Relaxed structures from a DFT study of Al on Y's site next to Zr on Y's site in Y2O3 (Ia-3)

They can include metastable forms and reference structures, such as a clean host or a free molecule. Learned potentials proposed many of the starting structures, and made any amorphous part.

A periodic cell (AlO96Y62Zr, charge +2, net moment 1 μB), relaxed in HSE06:
160
Lattice="0 -10.5872 -10.5872 10.5872 0 10.5872 -10.5872 -10.5872 0" pbc="T T T"
O -1.592 -11.858 -9.426
O -4.132 -14.313 -9.325
O -6.5 -17.101 -9.011
Y -7.916 -18.589 -7.998
Y -4.96 -15.869 -7.938
Y -2.648 -13.236 -7.941
Y -0.344 -10.593 -7.939
O -6.568 -14.733 -6.914
O -4.025 -11.75 -6.893
O 1.293 -9.414 -6.91
O -6.289 -20.036 -6.811
O -4.181 -17.498 -6.581
O -1.163 -12.196 -6.567
O -8.92 -17.183 -6.486
O -3.697 -14.619 -6.457
O -1.594 -9.32 -6.446
Y 0.006 -7.931 -5.651
Y -5.299 -13.231 -5.636
Y -2.653 -16.224 -5.29
Y -7.937 -15.539 -5.294
Y -2.651 -10.928 -5.288
Y 2.616 -10.192 -5.27
Y -5.26 -18.556 -4.958
Y 0.003 -13.233 -4.961
O -6.885 -17.177 -4.164
O 1.626 -11.843 -4.162
O -3.687 -19.902 -4.129
O -1.605 -14.613 -4.141
O -3.694 -9.317 -4.081
O -1.165 -17.479 -4.027
O -6.456 -14.282 -4.014
O -4.152 -12.18 -4.01
O 1.154 -8.976 -4.02
O -1.161 -6.906 -4.015
O -4.043 -17.065 -3.707
O -9.314 -14.717 -3.682
O 1.279 -14.717 -3.708
O -1.262 -11.75 -3.698
O 4.029 -9.41 -3.736
Y -0.334 -15.879 -2.652
Y -2.642 -13.229 -2.653
Y 2.654 -13.238 -2.651
Y -2.642 -18.529 -2.636
Y -5.638 -15.875 -2.644
Y -7.944 -13.23 -2.625
Y -4.962 -10.586 -2.632
Y 0.328 -10.582 -2.636
Y 5.638 -10.59 -2.645
Y -2.647 -7.918 -2.636
Y 2.647 -7.93 -2.639
Y -0.338 -5.29 -2.644
O -1.274 -20.012 -1.6
O 1.306 -17.036 -1.597
O -4.038 -14.687 -1.588
O 4.022 -11.748 -1.614
O -1.314 -9.445 -1.585
O 1.27 -6.458 -1.598
O -6.556 -11.742 -1.517
O -1.162 -14.278 -1.275
O -9.414 -12.179 -1.254
O 1.157 -12.198 -1.287
O 6.444 -8.987 -1.273
O 4.133 -6.889 -1.273
O -1.163 -3.693 -1.261
O -1.593 -17.144 -1.161
O 3.696 -14.632 -1.168
O 6.894 -11.857 -1.165
O -3.691 -11.835 -1.16
O 1.587 -9.318 -1.159
O -4.218 -8.909 -1.152
O -6.879 -14.583 -1.11
O -1.601 -6.567 -1.148
Y -0.001 -18.533 -0.345
Y -5.259 -13.204 -0.314
Y 5.295 -13.236 -0.348
Y -0.011 -7.943 -0.333
Y 2.652 -16.233 0.008
Y -2.645 -15.539 -0.005
Y -7.912 -10.868 0.027
Y 2.643 -10.936 -0.001
Y -2.685 -10.238 0.02
Y 7.939 -10.242 0.002
Y 2.654 -5.647 0.002
Y -2.647 -4.957 -0.013
Y -0.004 -13.236 0.339
Zr -5.339 -7.931 0.339
Y 5.292 -7.948 0.348
Y 0.003 -2.639 0.341
O -6.891 -9.091 0.889
O 1.605 -14.627 1.15
O -1.63 -11.846 1.148
O -3.793 -6.685 1.079
O 3.681 -9.321 1.161
O 6.902 -6.566 1.158
O 1.627 -4.012 1.163
O 1.201 -17.516 1.276
O -4.161 -14.276 1.274
O 4.131 -12.2 1.266
O -1.238 -8.982 1.28
O 9.436 -8.984 1.275
O 1.146 -6.899 1.275
O -1.284 -14.707 1.61
O -6.277 -11.829 1.577
O 1.251 -11.75 1.6
O 6.564 -9.429 1.608
O 4.021 -6.459 1.612
O -1.273 -4.147 1.598
O 1.31 -1.155 1.606
O -4.238 -9.486 1.654
Y 0.359 -15.891 2.644
Y -2.671 -13.224 2.608
Y 2.64 -13.23 2.646
Al -5.371 -10.57 2.61
Y -0.364 -10.588 2.646
Y 4.944 -10.59 2.648
Y 7.944 -7.947 2.647
Y 0.338 -5.299 2.645
Y 5.644 -5.316 2.644
Y 2.652 -2.667 2.607
Y -2.689 -7.962 2.676
Y 2.642 -7.948 2.651
O -4.228 -11.625 3.599
O 1.249 -9.433 3.692
O -1.309 -6.469 3.666
O 9.337 -6.455 3.692
O 4.042 -4.125 3.675
O 1.149 -14.286 4.022
O -1.23 -12.184 4.013
O 4.129 -8.982 4.033
O 6.461 -6.896 4.034
O 1.194 -3.665 3.999
O 3.681 -11.863 4.133
O -1.639 -9.316 4.128
O 1.587 -6.558 4.142
O 6.925 -4.001 4.13
O 3.491 -1.448 4.411
Y -0.009 -7.943 4.95
Y 5.348 -2.704 4.969
Y -2.679 -10.921 5.286
Y 2.641 -10.246 5.294
Y 7.958 -5.642 5.295
Y 2.654 -4.954 5.29
Y -0.009 -13.23 5.633
Y 5.295 -7.944 5.648
O 1.603 -11.859 6.462
O 3.694 -6.57 6.487
O 8.989 -4.022 6.456
O 6.464 -1.607 6.54
O 1.166 -8.971 6.572
O 4.16 -3.703 6.556
O -1.281 -11.729 6.878
O 4.021 -9.443 6.913
O 6.571 -6.449 6.9
Y 0.342 -10.592 7.945
Y 2.646 -7.966 7.948
Y 4.968 -5.295 7.946
Y 7.954 -2.64 7.942
O 6.574 -4.132 8.978
O 1.588 -9.326 9.429
O 4.237 -6.949 9.396

A periodic cell (AlO96Y62Zr, charge +1), relaxed in HSE06:
160
Lattice="0 -10.5872 -10.5872 10.5872 0 10.5872 -10.5872 -10.5872 0" pbc="T T T"
O -1.582 -11.859 -9.425
O -4.139 -14.282 -9.325
O -6.551 -17.117 -8.972
Y -7.916 -18.575 -7.928
Y -4.945 -15.881 -7.938
Y -2.652 -13.239 -7.939
Y -0.353 -10.595 -7.916
O -6.57 -14.73 -6.915
O -4.027 -11.75 -6.9
O 1.297 -9.429 -6.904
O -6.239 -19.74 -6.624
O -4.129 -17.475 -6.561
O -1.172 -12.196 -6.559
O -8.945 -17.179 -6.472
O -3.692 -14.614 -6.456
O -1.597 -9.319 -6.446
Y -5.297 -13.235 -5.641
Y -0.001 -7.936 -5.64
Y -2.641 -16.216 -5.273
Y -7.945 -15.531 -5.3
Y -2.655 -10.936 -5.286
Y 2.645 -10.293 -5.32
Y 0.006 -13.222 -4.952
Y -5.26 -18.539 -4.943
O -6.892 -17.168 -4.166
O -3.674 -19.891 -4.111
O -1.59 -14.605 -4.13
O 1.597 -11.847 -4.111
O -3.693 -9.314 -4.126
O -1.149 -17.479 -4.005
O -6.463 -14.281 -4.037
O -4.141 -12.195 -4.017
O 1.157 -8.994 -4.043
O -1.173 -6.88 -4.041
O -4.015 -17.055 -3.687
O -9.335 -14.707 -3.707
O 1.276 -14.724 -3.713
O -1.271 -11.748 -3.692
O 4.022 -9.441 -3.728
Y -5.647 -15.898 -2.664
Y -7.948 -13.241 -2.651
Y -2.648 -7.931 -2.655
Y 2.641 -7.95 -2.666
Y -0.354 -5.282 -2.661
Y -2.628 -18.525 -2.626
Y -0.329 -15.881 -2.637
Y -2.642 -13.236 -2.641
Y 2.645 -13.231 -2.65
Y -4.943 -10.595 -2.633
Y 0.343 -10.587 -2.645
Y 5.634 -10.579 -2.649
O -1.243 -20.019 -1.581
O 1.288 -17.046 -1.586
O -4.023 -14.746 -1.619
O -6.554 -11.752 -1.574
O 4.021 -11.743 -1.609
O -1.282 -9.43 -1.596
O 1.265 -6.448 -1.618
O -1.155 -14.281 -1.262
O 1.158 -12.197 -1.264
O 6.462 -8.985 -1.264
O 4.127 -6.915 -1.279
O -1.168 -3.669 -1.284
O -6.914 -14.647 -1.207
O 3.689 -14.618 -1.17
O -9.408 -12.199 -1.223
O 6.897 -11.853 -1.179
O 1.601 -9.315 -1.166
O -4.127 -8.991 -1.236
O -1.607 -6.555 -1.171
O -1.579 -17.156 -1.139
O -3.684 -11.863 -1.144
Y -5.31 -13.286 -0.368
Y 5.291 -13.23 -0.354
Y -0.003 -7.933 -0.355
Y 0.022 -18.545 -0.326
Y 2.663 -16.24 0.006
Y -2.64 -15.543 -0.005
Y 2.64 -10.934 0
Y -2.65 -10.237 0.006
Y 7.945 -10.243 0.005
Y 2.652 -5.643 -0.007
Y -2.654 -4.939 -0.021
Y -7.886 -11.02 0.082
Y 5.29 -7.947 0.345
Y -0.002 -13.232 0.353
Y -5.268 -7.952 0.365
Y -0.007 -2.667 0.358
O -3.686 -6.574 1.144
O 1.598 -14.63 1.156
O -4.128 -14.289 1.238
O -6.683 -12.592 1.218
O -1.611 -11.839 1.151
O 3.683 -9.321 1.162
O 6.892 -6.563 1.16
O 1.634 -4.011 1.221
O 1.212 -17.536 1.292
O 4.127 -12.196 1.266
O -1.172 -8.974 1.273
O 9.432 -8.985 1.288
O 1.152 -6.892 1.266
O -6.642 -9.587 1.385
O -1.294 -14.688 1.633
O 1.257 -11.745 1.616
O 6.564 -9.431 1.61
O 4.02 -6.46 1.598
O -1.27 -4.148 1.594
O -4.045 -9.407 1.74
O 1.294 -1.251 1.72
Y 0.35 -15.887 2.644
Y -2.71 -13.193 2.577
Y 2.643 -13.232 2.644
Y 4.941 -10.589 2.648
Y 2.643 -7.945 2.647
Y 7.932 -7.936 2.65
Y 5.621 -5.276 2.615
Zr 2.631 -2.651 2.632
Y -0.361 -10.575 2.653
Al -5.384 -10.15 2.706
Y -2.608 -7.894 2.668
Y 0.353 -5.296 2.651
O -4.364 -11.468 3.524
O 3.945 -4.082 3.574
O 1.262 -9.429 3.707
O -1.256 -6.433 3.719
O 9.315 -6.442 3.686
O 1.138 -14.276 4.015
O -1.277 -12.172 4.008
O 4.132 -8.982 4.027
O 6.438 -6.857 4.018
O 1.187 -3.647 3.974
O 3.68 -11.861 4.138
O -1.604 -9.294 4.146
O 1.607 -6.555 4.138
O 6.832 -3.926 4.109
O 3.375 -1.444 4.107
Y 5.189 -2.555 4.857
Y 0.013 -7.936 4.977
Y -2.703 -10.891 5.271
Y 2.648 -10.242 5.305
Y 7.919 -5.6 5.274
Y 2.646 -4.932 5.281
Y -0.029 -13.213 5.619
Y 5.291 -7.935 5.639
O 8.971 -4.002 6.433
O 1.587 -11.856 6.461
O 3.682 -6.557 6.455
O 4.134 -3.67 6.512
O 6.416 -1.575 6.486
O 1.165 -8.986 6.604
O -1.292 -11.706 6.877
O 4.032 -9.432 6.905
O 6.563 -6.441 6.888
Y 4.943 -5.283 7.921
Y 7.92 -2.631 7.906
Y 0.359 -10.6 7.971
Y 2.666 -7.955 7.964
O 6.557 -4.12 8.961
O 4.158 -6.911 9.337
O 1.677 -9.336 9.52

A periodic cell (AlO96Y62Zr, net moment 1 μB), relaxed in HSE06:
160
Lattice="0 -10.5872 -10.5872 10.5872 0 10.5872 -10.5872 -10.5872 0" pbc="T T T"
O -1.492 -11.88 -9.432
O -4.128 -14.275 -9.327
O -6.562 -17.027 -8.981
Y -7.933 -18.487 -7.92
Y -4.942 -15.873 -7.937
Y -2.639 -13.242 -7.942
Y -0.278 -10.634 -7.895
O -6.559 -14.724 -6.896
O -4.015 -11.762 -6.913
O 1.298 -9.407 -6.912
O -6.373 -19.56 -6.625
O -1.165 -12.203 -6.567
O -4.143 -17.466 -6.55
O -3.674 -14.608 -6.459
O -1.555 -9.35 -6.47
O -8.978 -17.134 -6.435
Y -5.289 -13.234 -5.64
Y -0.005 -7.93 -5.643
Y -2.649 -16.227 -5.275
Y -7.938 -15.519 -5.282
Y -2.655 -10.922 -5.299
Y 2.664 -10.22 -5.311
Y 0.016 -13.234 -4.965
Y -5.279 -18.519 -4.937
O 1.622 -11.843 -4.173
O -3.676 -19.9 -4.131
O -6.894 -17.144 -4.138
O -1.589 -14.611 -4.146
O -3.701 -9.305 -4.149
O -1.162 -17.484 -4.008
O -6.449 -14.268 -4.009
O -4.133 -12.188 -4.031
O 1.154 -8.967 -4.026
O -1.187 -6.898 -4.038
O -4.021 -17.043 -3.673
O -9.322 -14.72 -3.677
O 1.28 -14.725 -3.743
O -1.256 -11.749 -3.711
O 4.031 -9.413 -3.7
Y -0.321 -15.882 -2.652
Y -2.634 -13.235 -2.655
Y 2.642 -13.237 -2.691
Y -4.954 -10.573 -2.665
Y 0.342 -10.58 -2.658
Y 5.646 -10.588 -2.657
Y -2.68 -7.942 -2.668
Y 2.642 -7.934 -2.65
Y -0.358 -5.305 -2.66
Y -2.631 -18.531 -2.627
Y -5.635 -15.878 -2.635
Y -7.931 -13.241 -2.621
O -1.25 -20.02 -1.588
O 1.272 -17.05 -1.582
O -4.012 -14.721 -1.609
O -6.569 -11.743 -1.582
O 4.027 -11.745 -1.621
O -1.289 -9.44 -1.602
O 1.261 -6.45 -1.599
O -1.15 -14.283 -1.274
O 1.161 -12.193 -1.293
O 6.474 -9.003 -1.267
O 4.139 -6.907 -1.281
O -1.151 -3.696 -1.266
O 3.677 -14.603 -1.195
O -9.398 -12.211 -1.17
O -3.668 -11.856 -1.185
O 6.91 -11.868 -1.163
O 1.597 -9.315 -1.164
O -4.152 -8.987 -1.244
O -1.616 -6.57 -1.17
O -1.594 -17.161 -1.14
O -6.894 -14.606 -1.13
Y 5.287 -13.235 -0.362
Y 0.019 -18.538 -0.321
Y -5.252 -13.225 -0.329
Y -0.015 -7.949 -0.346
Y 2.646 -16.214 -0.003
Y -2.654 -15.548 0.013
Y 2.648 -10.929 -0.006
Y 7.974 -10.264 0.007
Y -2.675 -10.246 0.006
Y 2.664 -5.657 0.006
Y -2.662 -4.962 -0.018
Y -7.874 -11.006 0.094
Y -0.004 -13.227 0.337
Y 5.306 -7.959 0.341
Y -5.31 -7.941 0.37
Y 0.026 -2.716 0.376
O 1.603 -14.599 1.156
O -1.615 -11.853 1.156
O 3.698 -9.322 1.168
O -3.694 -6.586 1.163
O 6.881 -6.57 1.172
O 1.169 -17.47 1.286
O -4.136 -14.296 1.262
O 4.13 -12.202 1.26
O -6.147 -11.929 1.251
O -6.889 -9.345 1.266
O -1.201 -8.982 1.277
O 9.486 -9.038 1.285
O 1.149 -6.907 1.276
O 1.683 -4.051 1.277
O 4.022 -6.476 1.545
O -1.276 -14.706 1.612
O 1.264 -11.737 1.599
O 6.59 -9.454 1.596
O -1.268 -4.174 1.591
O -4.105 -9.464 1.691
O 1.5 -1.477 1.868
Y -2.684 -13.236 2.616
Y 2.646 -13.228 2.645
Y 4.95 -10.597 2.641
Y 7.965 -7.948 2.634
Al 2.283 -2.98 2.638
Y 0.346 -15.861 2.653
Zr -5.665 -10.581 2.659
Y -0.351 -10.584 2.651
Y -2.674 -7.957 2.68
Y 2.699 -7.904 2.707
Y 0.299 -5.376 2.653
Y 5.533 -5.316 2.682
O 3.765 -3.774 3.363
O -4.071 -11.64 3.596
O 1.268 -9.43 3.718
O -1.305 -6.48 3.706
O 9.335 -6.446 3.682
O 1.16 -3.631 3.916
O 1.161 -14.259 4.031
O -1.192 -12.199 4.024
O 4.136 -9.043 4.029
O 6.541 -6.936 4.004
O 3.686 -11.874 4.142
O -1.609 -9.327 4.144
O 6.803 -3.998 4.115
O 3.831 -1.047 4.094
O 1.524 -6.553 4.151
Y 5.21 -2.574 4.85
Y -0.007 -7.965 4.984
Y 2.721 -4.97 5.179
Y -2.654 -10.935 5.294
Y 2.648 -10.256 5.311
Y 7.912 -5.631 5.266
Y -0.004 -13.227 5.648
Y 5.219 -7.843 5.577
O 8.979 -4.019 6.438
O 1.606 -11.868 6.496
O 3.603 -6.547 6.548
O 4.127 -3.673 6.467
O 6.439 -1.601 6.517
O 1.147 -9.007 6.612
O -1.269 -11.74 6.913
O 4.017 -9.416 6.896
O 6.536 -6.436 6.882
Y 4.916 -5.287 7.914
Y 7.926 -2.656 7.919
Y 0.368 -10.607 7.996
Y 2.655 -7.961 7.979
O 6.554 -4.136 8.971
O 4.143 -6.896 9.349
O 1.639 -9.362 9.521

A periodic cell (AlO96Y62Zr, charge +2, net moment 1 μB), relaxed in DD-r2SCAN (26.7% exact exchange):
160
Lattice="0 -10.5661 -10.5661 10.5661 0 10.5661 -10.5661 -10.5661 0" pbc="T T T"
O -1.589 -11.834 -9.408
O -4.123 -14.283 -9.307
O -6.483 -17.069 -8.995
Y -7.894 -18.554 -7.979
Y -4.951 -15.836 -7.923
Y -2.643 -13.208 -7.925
Y -0.34 -10.573 -7.923
O -6.555 -14.703 -6.901
O -4.017 -11.726 -6.879
O 1.291 -9.397 -6.896
O -6.273 -19.993 -6.798
O -4.171 -17.462 -6.57
O -1.16 -12.171 -6.554
O -8.901 -17.15 -6.473
O -3.69 -14.589 -6.444
O -1.59 -9.302 -6.433
Y -5.288 -13.204 -5.622
Y 0.007 -7.914 -5.639
Y -2.648 -16.189 -5.28
Y -7.921 -15.51 -5.283
Y -2.646 -10.905 -5.277
Y 2.608 -10.169 -5.257
Y -5.253 -18.524 -4.958
Y 0.005 -13.205 -4.953
O -6.871 -17.144 -4.158
O 1.623 -11.817 -4.153
O -3.682 -19.862 -4.123
O -1.601 -14.583 -4.133
O -3.686 -9.299 -4.073
O -1.163 -17.444 -4.02
O -6.443 -14.253 -4.006
O -4.144 -12.156 -4.002
O 1.154 -8.956 -4.013
O -1.157 -6.893 -4.007
O -4.035 -17.031 -3.702
O -9.295 -14.686 -3.674
O 1.277 -14.687 -3.701
O -1.26 -11.726 -3.69
O 4.021 -9.392 -3.728
Y -2.638 -18.491 -2.633
Y -5.623 -15.843 -2.639
Y -0.331 -15.847 -2.647
Y -7.927 -13.202 -2.619
Y -2.637 -13.202 -2.647
Y 2.648 -13.21 -2.646
Y -4.954 -10.565 -2.625
Y 0.327 -10.563 -2.632
Y 5.625 -10.569 -2.64
Y -2.642 -7.903 -2.629
Y 2.644 -7.914 -2.633
Y -0.335 -5.279 -2.638
O -1.271 -19.971 -1.597
O 1.304 -17.001 -1.594
O -4.031 -14.656 -1.584
O 4.015 -11.724 -1.611
O -1.311 -9.426 -1.582
O 1.268 -6.446 -1.596
O -6.542 -11.717 -1.513
O -1.16 -14.249 -1.272
O 1.155 -12.174 -1.282
O 6.432 -8.969 -1.271
O 4.127 -6.876 -1.27
O -1.16 -3.685 -1.259
O -1.59 -17.109 -1.159
O 3.689 -14.603 -1.166
O -9.394 -12.154 -1.249
O -3.684 -11.811 -1.156
O 6.881 -11.832 -1.163
O 1.586 -9.3 -1.157
O -6.865 -14.552 -1.105
O -4.208 -8.891 -1.15
O -1.597 -6.554 -1.146
Y 0 -18.495 -0.342
Y -5.25 -13.174 -0.308
Y 5.285 -13.209 -0.346
Y -0.01 -7.928 -0.331
Y 2.648 -16.199 0.009
Y -2.64 -15.509 -0.005
Y 2.638 -10.913 -0.001
Y -7.896 -10.844 0.029
Y -2.679 -10.219 0.02
Y 7.924 -10.223 0.001
Y 2.649 -5.636 0.001
Y -2.642 -4.949 -0.013
Y -0.003 -13.209 0.337
Zr -5.326 -7.915 0.337
Y 5.282 -7.932 0.346
Y 0.003 -2.634 0.338
O -6.874 -9.073 0.887
O 1.602 -14.598 1.148
O -1.627 -11.821 1.147
O -3.783 -6.67 1.074
O 3.674 -9.302 1.158
O 6.889 -6.553 1.156
O 1.623 -4.006 1.158
O 1.202 -17.482 1.274
O -4.153 -14.247 1.274
O 4.123 -12.175 1.264
O -1.234 -8.964 1.277
O 9.419 -8.966 1.273
O 1.145 -6.886 1.273
O -1.281 -14.678 1.608
O -6.261 -11.8 1.581
O 1.249 -11.725 1.598
O 6.551 -9.41 1.605
O 4.014 -6.446 1.609
O -1.27 -4.138 1.595
O 1.309 -1.155 1.605
O -4.231 -9.465 1.651
Y 0.358 -15.86 2.638
Y -2.666 -13.195 2.603
Y 2.635 -13.203 2.641
Y -0.361 -10.566 2.641
Y 4.936 -10.568 2.643
Al -5.357 -10.542 2.605
Y 2.637 -7.931 2.646
Y 7.929 -7.932 2.641
Y 0.336 -5.288 2.641
Y 5.633 -5.308 2.638
Y 2.652 -2.668 2.591
Y -2.683 -7.945 2.669
O -4.226 -11.598 3.592
O 1.247 -9.414 3.685
O -1.305 -6.455 3.658
O 9.319 -6.443 3.683
O 4.038 -4.116 3.667
O 1.146 -14.257 4.014
O -1.228 -12.16 4.005
O 4.122 -8.963 4.025
O 6.45 -6.884 4.027
O 1.197 -3.654 3.989
O 3.674 -11.839 4.126
O -1.636 -9.297 4.118
O 1.585 -6.544 4.134
O 6.916 -3.995 4.12
O 3.478 -1.459 4.409
Y -0.009 -7.927 4.942
Y 5.346 -2.704 4.961
Y -2.674 -10.897 5.275
Y 2.636 -10.226 5.284
Y 7.945 -5.631 5.284
Y 2.651 -4.945 5.278
Y -0.008 -13.203 5.62
Y 5.285 -7.928 5.636
O 1.6 -11.835 6.449
O 8.971 -4.014 6.444
O 3.687 -6.555 6.474
O 4.152 -3.692 6.541
O 6.452 -1.605 6.528
O 1.164 -8.952 6.559
O -1.278 -11.704 6.864
O 4.014 -9.423 6.9
O 6.558 -6.436 6.887
Y 0.34 -10.569 7.929
Y 2.642 -7.949 7.934
Y 4.96 -5.284 7.93
Y 7.939 -2.634 7.928
O 6.561 -4.124 8.96
O 1.586 -9.307 9.411
O 4.229 -6.935 9.378

A periodic cell (AlO96Y62Zr, charge +1), relaxed in DD-r2SCAN (26.7% exact exchange):
160
Lattice="0 -10.5661 -10.5661 10.5661 0 10.5661 -10.5661 -10.5661 0" pbc="T T T"
O -1.577 -11.837 -9.406
O -4.129 -14.255 -9.306
O -6.535 -17.085 -8.952
Y -7.894 -18.543 -7.91
Y -4.936 -15.852 -7.923
Y -2.645 -13.214 -7.923
Y -0.348 -10.575 -7.9
O -6.555 -14.702 -6.901
O -4.018 -11.729 -6.886
O 1.297 -9.412 -6.89
O -6.22 -19.71 -6.613
O -4.12 -17.442 -6.549
O -8.924 -17.147 -6.459
O -1.167 -12.174 -6.545
O -3.682 -14.586 -6.443
O -1.592 -9.303 -6.433
Y -5.285 -13.21 -5.628
Y 0.001 -7.921 -5.627
Y -2.635 -16.183 -5.262
Y -7.928 -15.504 -5.289
Y -2.648 -10.914 -5.276
Y 2.644 -10.275 -5.31
Y -5.249 -18.504 -4.936
Y 0.008 -13.197 -4.944
O -6.877 -17.135 -4.158
O -3.665 -19.853 -4.102
O -1.585 -14.578 -4.121
O 1.597 -11.825 -4.102
O -3.683 -9.297 -4.118
O -1.146 -17.445 -3.996
O -6.449 -14.254 -4.028
O -4.131 -12.173 -4.009
O 1.157 -8.977 -4.035
O -1.169 -6.868 -4.034
O -4.006 -17.023 -3.679
O -9.315 -14.678 -3.699
O 1.276 -14.696 -3.705
O -1.266 -11.726 -3.684
O 4.016 -9.423 -3.72
Y -5.632 -15.868 -2.658
Y 2.637 -7.935 -2.66
Y -0.35 -5.272 -2.656
Y -2.621 -18.49 -2.62
Y -0.325 -15.85 -2.631
Y -7.93 -13.215 -2.646
Y -2.635 -13.211 -2.635
Y 2.641 -13.206 -2.644
Y -4.934 -10.575 -2.628
Y 0.342 -10.567 -2.639
Y 5.623 -10.558 -2.642
Y -2.641 -7.916 -2.65
O -1.239 -19.98 -1.577
O 1.288 -17.013 -1.582
O -4.013 -14.718 -1.616
O -6.54 -11.729 -1.57
O 4.015 -11.721 -1.606
O -1.278 -9.412 -1.592
O 1.264 -6.436 -1.614
O -1.151 -14.253 -1.258
O 1.157 -12.175 -1.261
O 6.45 -8.968 -1.261
O 4.12 -6.902 -1.276
O -1.164 -3.662 -1.281
O -6.899 -14.617 -1.203
O 3.684 -14.59 -1.167
O -9.387 -12.176 -1.219
O 6.885 -11.83 -1.176
O 1.6 -9.297 -1.163
O -4.117 -8.974 -1.234
O -1.603 -6.543 -1.169
O -1.574 -17.123 -1.136
O -3.675 -11.841 -1.141
Y -5.298 -13.26 -0.364
Y 5.282 -13.205 -0.351
Y -0.002 -7.918 -0.353
Y 0.024 -18.508 -0.323
Y 2.66 -16.207 0.008
Y -2.633 -15.514 -0.003
Y 2.636 -10.911 0.001
Y -2.645 -10.219 0.008
Y 7.931 -10.226 0.006
Y 2.648 -5.631 -0.006
Y -2.647 -4.933 -0.022
Y -7.868 -10.995 0.085
Y 5.281 -7.932 0.343
Y -0.002 -13.207 0.353
Y -5.257 -7.94 0.363
Y -0.004 -2.663 0.355
O -3.677 -6.564 1.142
O 1.597 -14.602 1.154
O -4.12 -14.262 1.237
O -6.664 -12.562 1.22
O -1.606 -11.815 1.151
O 3.676 -9.304 1.161
O 6.88 -6.551 1.158
O 1.635 -4.004 1.221
O 1.212 -17.503 1.29
O 4.121 -12.173 1.264
O -1.169 -8.957 1.271
O 9.415 -8.969 1.286
O 1.151 -6.879 1.264
O -6.625 -9.572 1.387
O -1.29 -14.66 1.631
O 1.256 -11.722 1.614
O 6.552 -9.414 1.607
O 4.013 -6.448 1.596
O -1.265 -4.142 1.592
O -4.038 -9.393 1.739
O 1.292 -1.251 1.717
Y 0.348 -15.858 2.638
Y -2.709 -13.163 2.574
Y 2.639 -13.207 2.639
Y -0.356 -10.555 2.648
Y 4.935 -10.57 2.643
Y 2.639 -7.931 2.642
Y 7.918 -7.922 2.646
Y 0.352 -5.287 2.647
Y 5.609 -5.267 2.611
Zr 2.627 -2.648 2.628
Al -5.37 -10.136 2.699
Y -2.603 -7.88 2.662
O -4.353 -11.448 3.513
O 3.938 -4.074 3.567
O 1.261 -9.411 3.7
O -1.252 -6.421 3.712
O 9.298 -6.431 3.679
O 1.137 -14.248 4.007
O -1.273 -12.149 4
O 4.126 -8.965 4.019
O 6.426 -6.845 4.011
O 1.188 -3.639 3.966
O 3.674 -11.838 4.13
O -1.6 -9.277 4.137
O 1.605 -6.543 4.13
O 6.819 -3.92 4.103
O 3.371 -1.442 4.098
Y 5.18 -2.551 4.85
Y 0.014 -7.922 4.969
Y -2.697 -10.869 5.258
Y 2.645 -10.224 5.295
Y 7.904 -5.588 5.263
Y 2.644 -4.926 5.271
Y -0.028 -13.187 5.606
Y 5.283 -7.921 5.627
O 1.586 -11.833 6.449
O 3.676 -6.545 6.443
O 8.955 -3.994 6.42
O 4.128 -3.664 6.5
O 6.404 -1.573 6.473
O 1.164 -8.968 6.591
O -1.288 -11.682 6.863
O 4.025 -9.414 6.892
O 6.551 -6.43 6.875
Y 2.662 -7.94 7.948
Y 4.937 -5.274 7.907
Y 7.906 -2.626 7.89
Y 0.358 -10.58 7.956
O 6.546 -4.113 8.944
O 4.152 -6.899 9.319
O 1.676 -9.318 9.503
